Calculated properties

compound; symmetry; case; theory; result
Pb₈HgAu; C222; biaxially strained by -1.5% in the (010) plane; DFT-PBE; "maximum distance from Hg to its first-shell neighbors 3.192 Å; εzz (z normal to the (010) plane) 2.067 %"
ZnHg₂Pd; Pmm2; -; DFT-PBEsol; maximum distance from Hg to its first-shell neighbors 3.094 Å